Computed values

When sulfur at the coincidence interface joining the (111) face of copper to the tantalum-terminated (0001) face of trigonal Ta₂N (one solute atom per 0.72 nm², matched at 13:9 surface cells, rotated by 13.9°, Ta2N strained by -1.2% and -1.2%) is calculated with RPBE (remark: the same calculation in r2SCAN missed its lab check; an idealized interface, with no sites tried inside the Ta2N; the conductor would break within itself first), the solute-induced change in the work of separation per solute atom in the Rice-Wang model, solute on the Cu side after fracture (negative = embrittling) is -1.13 eV.
We ran PBE0-D3(BJ)//ωB97X-D3(BJ) on dissociative electron ionisation of an isolated GeCl₃ molecule into GeCl₂⁺, atomic chlorine and 2 outgoing electrons (remark: not checked against measurements) and found that its thermodynamic threshold (T = 0 K) is 12.06 eV.
We ran RPBE on Cu lattice-matched in-plane to an Rh(100) substrate (remark: the same calculation in r2SCAN+rVV10 missed its lab check on wetting) and found that its layer 1 addition energy per atom, relative to the equilibrium bulk metal (negative: wets) is -0.32 eV, its formation energy per atom of monolayer 2 relative to the unstrained bulk metal is 0.01 eV, its formation energy per atom of monolayer 3 relative to the unstrained bulk metal is 0.00 eV, its excess surface energy of the monolayer-covered substrate over the bare substrate, bulk-metal reference is -0.69 J m-2, its adsorption energy per atom of the first monolayer, free-atom reference (positive = exothermic) is 3.36 eV and its energy of the substrate-capped first monolayer relative to the uncapped overlayer, per film atom is 0.58 eV.
When the ZrN/o-HfO₂/ZrN stack in short circuit ((001)-oriented Pca2_1 film, N-terminated (111) electrodes) (8 cation planes thick, rock-salt ZrN strained to fit the film, abrupt single-domain model, polarization counted from cubic fluorite, planes counted from the interface that the polarization points away from) is calculated with r²SCAN+rVV10 (remark: not checked against measurements; the electrode is strained by up to 6.9%; an electrode reconstructed), the average Bader charge of the cations in cation plane 1 is 2.62 e, the average Bader charge of the cations in cation plane 2 is 2.65 e, the average Bader charge of the cations in cation plane 3 is 2.66 e, the average Bader charge of the cations in cation plane 4 is 2.66 e, the average Bader charge of the cations in cation plane 5 is 2.66 e and the average Bader charge of the cations in cation plane 6 is 2.66 e.
When ZrOsGe in P-62m (r2SCAN structure) is calculated with r²SCAN + Boltzmann transport with a constant mean free path (remark: this method missed its lab check; so anisotropic that a polycrystal's value can lie far from the mean), the single-band carrier concentration at 295 K from the absolute value of the mean RH is 1.08 ×10²² cm⁻³ and the Hall mobility at 295 K normalized to a 1 nm mean free path is 3.67 cm2/V·s.
We ran r²SCAN on r²SCAN+rVV10 geometries on intact adsorbed trimethyl(pyrrolidino)silane on Ru(0001), with a quarter layer of O in hcp hollows (2×2) (coverage 0.99 per nm²) and found that its work function Φ of the adsorbate/substrate system is 4.06 eV.
When the band of the rock of NH2 bonded to Si (one mode per cell) at the reacting site before the step N-MoCl4* + NH3 → N-MoCl3(NH2)* + HCl (earlier: MoCl5 binds at N-H and loses Cl as HCl; one surface proton had also moved) on β-Si3N4(0001) with 6.0 NH2 and 6.0 NH per nm² (1.5 nm² cell) is calculated with DFT (PBEsol) (remark: not checked against measurements; less sure, as it couples to atoms that were held), the surface-normal component of the infrared intensity per cell is 1.5 km/mol.
We ran rev-vdW-DF2 on Mo(CO)₆ on clean Ni(111) (coverage 1.20 per nm², intact) (remark: at best metastable, as a reacted form is lower in r2SCAN+rVV10) and found that its d_min(C_ads-Ni_surf) is 1.82 Å.
We ran HSE06-D3(BJ)//r²SCAN+rVV10 with a ωB97M-V cluster correction on the etch step (*O)2SiF2 + MeOH(g) → (*O)SiF2(OCH3) + *OH (MeOH breaking the Si-O back bond; once the site has reacted with 1 HF) on SiO₂ (amorphous, OH surface density 4.1/nm²) (at the Si that starts bonded to F at 1.57, F at 1.58, O at 1.59 and O at 1.61 Å, whose 1.61 Å bond breaks, 1.45 nm² cell) (remark: not checked against measurements; one patch of a glass that a learned potential made; one site of one small amorphous model; the surface is metastable, as it has a lower form) and found that its pre-reaction adsorption energy (negative = favorable) is -0.84 eV and its E_rxn (product minus isolated reactants) is -0.37 eV.
When an I atom (in I3Ti; bonded to Ti) of reacted TiI4 (split into I3Ti (on Si) and I (on Si)) on Si(100)-p(2×2) (clean, buckled dimers) (coverage 0.85 per nm²) is calculated with r²SCAN ΔSCF on r²SCAN+rVV10 geometries (remark: not checked against measurements; other products may be lower; less sure, as electrons probably drifted into a level that the hole pulls down), the core-level I 3d5/2 binding-energy shift (relative to I bonded to Ti in gaseous titanium tetraiodide) is -1.55 eV and the final-state (screening) part of the I 3d5/2 shift (relative to I bonded to Ti in gaseous titanium tetraiodide) is -1.68 eV.
We ran ωB97M-V/SMD//B3LYP-D4 on Ga–O cleavage of [Ga(OH)₃-OSi(OH)₃]⁻(aq) by OH⁻(aq) (Ga silicate cluster model) (3 further explicit waters, etchant at 1 mol/L, hydrolysis) (remark: this method missed its lab check; continuum solvation is poor at so high a charge; the metal has fewer neighbors than in many solids, so may react far more easily than its film; the metal may hold too few waters; ωB97M-V's barriers on metals are below measured ones; forms with a further bridge, which can be much lower, were left out) and found that its Gibbs energy of activation at 25 °C taken as the largest increase from the reactants or any preceding minimum is 35.3 kJ/mol and its decadic logarithm of the Eyring–Polanyi rate per bond in s⁻¹ at 25 °C with etchant at 1 mol dm⁻³ is 6.6.
When an O atom (of a hydroxyl; neighbours Ga at 1.97 Å (which has 4 O), Zn at 2.09 Å (4 O), In at 2.52 Å (4 O); H at 0.999 Å; 1.0 Å from the defect) at interstitial H (charge -1; as a hydroxyl; nearest metals Ga at 2.4 Å, Zn at 2.6 Å, In at 2.7 Å, In at 2.7 Å and Zn at 3.0 Å) in non-crystalline In–Ga–Zn oxide with [In]:[Ga]:[Zn] = 1:3:6 is calculated with HSE06 ΔSCF on r²SCAN geometries (remark: a learned potential made the glass; metals trap two of the electrons, and in HSE06 such forms are almost never as stable as charge +1; without the cell's charged background, about 0.2 eV higher per unit of positive charge), the oxygen 1s core-level binding energy minus its mean value in the film without defects is 1.37 eV.
When the reaction AlH(MeCp)* → Al(MeCp)* + H* on Al/Sc-terminated Al3Sc(111) is calculated with RPBE//rev-vdW-DF2 (remark: this method puts whole depositions too far uphill), the ΔE_rxn (species adsorbed separately) is -0.25 eV.
When the gas-phase reaction Ti(C5Me5)(OMe)3 + SiH4 → Ti(C5Me5)H(OMe)2 + SiH3(OMe) is calculated with ωB97M(2)//PBE0-D3(BJ) (remark: not checked against measurements), the ΔrH(298 K) is 46.4 kJ/mol.
We ran r2SCAN meta-GGA on an In atom (bonded to 5 O at 2.08 to 2.21 Å) in amorphous In-Ga-Zn oxide (In:Ga:Zn = 1:3:2) (defect-free, quenched sample 7) (remark: such values missed their lab check, which had only other elements; a learned potential made the glass) and found that its ¹¹⁵In nuclear quadrupole coupling constant (C_Q) is 257 MHz and its asymmetry ηQ of the quadrupole coupling tensor is 0.36.
When CO₂ adsorbed on the Mo(321) surface is calculated with RPBE//rev-vdW-DF2 (remark: the same calculation in rev-vdW-DF2 missed its lab check on binding energies), the adsorption free energy in the harmonic approximation at 200 °C and 10 Pa is 0.08 eV, the adsorption free energy in the harmonic approximation at 300 °C and 10 Pa is 0.33 eV and the adsorption free energy in the harmonic approximation at 400 °C and 10 Pa is 0.58 eV.
We ran one-shot HSE06 on r²SCAN+rVV10 orbitals and geometries on a slab model of the orthorhombic Pca21 Hf₀.₅Zr₀.₅O₂ (010) surface (free-standing, 2 cation layers) (polar axis c, Hf and Zr in alternate planes, with 2 × (O replaced by 2 F) on each face per 27 Å² cell) (remark: not checked against measurements; it may have no barrier to the lower form; rough, as the bare film leaves this phase; only metastable) and found that its reaction energy relative to the bare film per O replaced by 2 F, consuming HF and releasing H₂O (negative if favorable) is -2.048 eV.
We ran RPBE on r²SCAN+rVV10 geometries on a ferroelectric o-phase (Pca21) Hf₀.₅Zr₀.₅O₂ (111) layer between two grounded Ru (0001) contacts (6 cation planes thick, ordered alloy, hcp Ru strained to fit the film, abrupt single-domain model, polarization counted from cubic fluorite, with Nb in place of all the outermost cations and 1/2 O added for each outermost cation at its top interface, at the bottom electrode) (remark: the same calculation in r2SCAN+rVV10 missed its lab check; includes any change in the interface's bonding) and found that its Φn(P away from electrode) − Φn(P toward electrode) is -0.11 eV.
When the gas-phase ion-pair formation e⁻ + OSiMe3 → SiMe3⁺ + O⁻ + e⁻ (parent molecule: trimethylsiloxyl radical) is calculated with PBE0-D3(BJ)//ωB97X-D3(BJ) (remark: not checked against measurements), the thermodynamic threshold (T = 0 K) is 9.71 eV.
When the gas-phase dissociative electron attachment e⁻ + InMe2(CH2SiMe3) → InMe2⁻ + CH2SiMe3 is calculated with r²SCAN-D4//ωB97X-D3(BJ) (remark: not checked against measurements), the thermodynamic threshold (T = 0 K) is 1.33 eV.
When an O atom (neighbours Zn at 1.93 Å (which has 4 O), In at 2.08 Å (5 O), In at 2.30 Å (6 O); 2.66 Å from the defect) at an O vacancy (charge +1; the missing O was bonded to 3 In; nearest metals In at 2.0 Å, In at 2.0 Å, In at 2.3 Å, Zn at 3.4 Å and Zn at 3.5 Å) in amorphous In-Zn oxide (In:Zn = 5:1) is calculated with HSE06 on r²SCAN geometries (remark: not checked against measurements; a learned potential made the glass; it may ionize in a larger cell; this form is never the stable one in HSE06), the contact hyperfine parameter for O-17 is -53.6 MHz, the ¹⁷O hyperfine tensor eigenvalue closest to zero is -42.1 MHz, the intermediate-magnitude principal value of the ¹⁷O hyperfine tensor is -43.2 MHz and the largest-magnitude ¹⁷O A-tensor principal component is -75.5 MHz.
When Si on O's site in HfO2 in Pca21 (on the 4a site with 3 Hf + 1 O neighbours at a mean 2.21 Å) is calculated with r2SCAN meta-GGA, the unpaired-electron count n_unp at a net charge of +6 is 0.0, the unpaired-electron count n_unp at a net charge of +2 is 0.0, the unpaired-electron count n_unp at a net charge of +1 is 1, the unpaired-electron count n_unp at a net charge of 0 is 0.0, the unpaired-electron count n_unp at a net charge of -2 is 0.0 and the local magnetic moment on the Si atom in charge state +1, within its PAW sphere is 0.11 μ_B.
When a Zn atom (bonded to 4 O; 1.97 Å from the defect) at an O vacancy (charge 0; the missing O was bonded to 1 In, 1 Ga and 1 Zn; nearest metals Ga at 1.5 Å, In at 1.7 Å, Zn at 2.0 Å, Ga at 3.1 Å and Zn at 3.5 Å) in non-crystalline In–Ga–Zn oxide with [In]:[Ga]:[Zn] = 2:1:1 is calculated with r2SCAN meta-GGA (remark: such values missed their lab check; a learned potential made the glass), the ⁶⁷Zn NQCC (C_Q) is -21.0 MHz and the asymmetry ηQ of the quadrupole coupling tensor is 0.60.
We ran PBEsol + a Boltzmann-Landauer line model on a polycrystalline fluorite NiSi2 interconnect line with a 2 nm nonconducting liner (trench twice as deep as wide, 295 K, diffuse walls, grains as long as the conductor is wide) (remark: not checked against measurements; some of the line model's inputs missed their lab checks; the grain boundaries' resistance may not be converged) and found that its interconnect line resistance per unit length, trench width 10 nm is 7350 Ω/μm, its interconnect line resistance per unit length, trench width 15 nm is 1580 Ω/μm, its interconnect line resistance per unit length, trench width 20 nm is 606 Ω/μm and its interconnect line resistance per unit length, trench width 50 nm is 44.0 Ω/μm.
When the reaction Mo(N(CH3)2)4* → Mo(N(CH3)2)3* + N(CH3)2* on Si-terminated tetragonal MoSi2(112) precovered with 3.6 N(CH3)2 per nm² (1.65 nm² cell) is calculated with rev-vdW-DF2 (remark: DFT didn't follow the whole path), the dTS(Mo-N), breaking bond is 3.47 Å, the rigid-slab imaginary frequency at the first-order saddle point, given as a positive number is 96 cm⁻¹, the net QTAIM charge on the adsorbate in the transition state is -0.74 e and the zero-point energy correction to the forward activation energy is 0.25 eV.
When H_O (one H on an O site) in amorphous In-Ga-Zn oxide with In:Ga:Zn = 1:1:2 (charge 0, with H bonded to Ga at 1.90 Å, Zn at 2.02 Å, In at 2.05 Å, and 2.50 Å from the nearest O) is calculated with r2SCAN meta-GGA (remark: a learned potential made the glass), the net charge on H by Bader partitioning is -0.44 e.
We ran RPBE on rescaled PBEsol geometries on the open step along [11-2] on the (111) surface of Al in Fm-3m (unreconstructed, one layer high, from the vicinal (132) surface with terraces 5.7 Å wide) (remark: the same calculation in r2SCAN+rVV10 missed its lab check) and found that its step energy per repeat unit along the edge is 395 meV and its ledge energy per unit length is 79.5 meV/Å.
When the gas-phase bond fission of MoOBr₃ yielding MoOBr₂ + Br is calculated with r²SCAN-D4//ωB97X-D3(BJ) (remark: not checked against measurements), the bond dissociation energy at 0 K is 3.02 eV.
When an S atom (in O2S; bonded to 2 O) of reacted SO2Cl2 (split into O2S (on Cu) and 2 × Cl (on Cu)) on bare Cu(111) (coverage 1.14 per nm²) is calculated with r²SCAN ΔSCF on r²SCAN+rVV10 geometries (remark: not checked against measurements; other products may be lower), the S 2p3/2 core-level shift (CLS) referenced to S with 2 O and 2 Cl neighbors in the free SO₂Cl₂ molecule, with the adsorbate-free substrate's work function added is -7.43 eV, the S 2p3/2 core-level shift in the initial-state approximation, referenced to S with 2 O and 2 Cl bonded neighbors in gaseous SO₂Cl₂, with the pre-adsorption work function added is -2.84 eV and the final-state (screening) part of the S 2p3/2 shift (relative to S bonded to 2 O and 2 Cl in gaseous SO2Cl2, after adding the adsorbate-free surface's work function) is -4.59 eV.
We ran optB88-vdW//rev-vdW-DF2 on the reaction Al(Me-amd)* → Al* + Me-amd* on Rh(111) (Me-amd: N,N'-dimethylacetamidinate) (remark: the same calculation in rev-vdW-DF2 missed its lab check) and found that its activation energy from the adsorbed reactant is 0.79 eV.
When wurtzite Al0.75Sc0.25N with La on 16.7% of the cation sites ((0001) film at +3% biaxial strain, one quasi-random Al28Sc12La8N48 cell, single domain) is calculated with r²SCAN+rVV10 (remark: this method missed its lab check), the effective d33 of a film clamped by its substrate, along the film normal is 14.71 pm/V.
When interstitial B in a stack of amorphous HfO2 between Ru(0001) electrodes (1.5 Å from the electrode's outer plane at interface 1, 10.5×10¹³ per cm²) is calculated with DFT (PBEsol) (remark: one site in one model; only its sign was checked against measurements), the change in n-type Schottky barrier height, ΔSBH_n (positive with rising EWF) is -0.16 eV.